- Ir3Zr2Y (P4/mmm): DFT (r2SCAN) states at the Fermi level 0.75 per eV per atom
- Al4RhLa (Pmma): DFT (r2SCAN) states at the Fermi level 0.22 per eV per atom